Crystal	Space group	System	Theory	Result
MnSi2	Cmce, No. 64	-	r²SCAN	incompressibility 146 GPa
GaAlS3	P-3m1, No. 164	no spin	r2SCAN+rVV10	V/N 18.4 Å³/atom
LuMgFe4Si4	P4/mmm	-	r²SCAN	mass per unit volume 6.08 g/cc; energy above the convex hull of competing phases 57 meV per atom; cohesive energy (E_coh) 4.68 eV atom⁻¹; DOS at the Fermi level 0.33 per eV per atom
LuTiO3 perovskite	-	-	r2SCAN+U	V/N 11.3 Å³/atom